First-principles data

Task: estimate the r2SCAN-D4//PBE0-D3(BJ) result for the gas-phase reaction Si2Cl6 + NH3 → Si(SiCl3)Cl2(NH2) + HCl (remark: not checked against measurements; the barrier from the reactants' complex may be much higher).
Answer: activation enthalpy at 298 K (one step, from separated reactants) 31.5 kJ/mol

Task: estimate the r2SCAN on HSE06 geometries result for Si on the Hf site in o-HfO2 in Pca21 (charge -1, spin 1/2, about C1 symmetry, nucleus: O with 3 Hf at 2.06 to 2.12 Å, 2.79 Å from the atom with the most spin) (remark: the electron may be partly the host's own; in a test radical the isotropic part was over 25% off the all-electron value).
Answer: isotropic ¹⁷O hyperfine coupling a -26.5 MHz and axial ¹⁷O hyperfine coupling b (A∥ = a + 2b) -3.60 MHz

Q: What does r2SCAN+rVV10 give for a surface Ti atom (bonded to 5 N, and to S of the adsorbate; 0.1 Å below the adsorbate-free surface's top heavy atom) beside intact adsorbed HexSH on TiN(100) (clean surface) (0.86 nm⁻² coverage)?
A: The shortest bond length Ti-N is 2.07 Å, the longest bond length Ti-N is 2.13 Å and the bond length Ti-S (to the adsorbate) is 2.69 Å.

Task: estimate the r2SCAN result for Si on Mo's site in Mo2N in I41/amd.
Answer: Bader charge of Si 1.01 e, magnetic moment of Si 0.0 μB, relaxation volume -1.6 Å³ and shortest Si-N distance 1.89 Å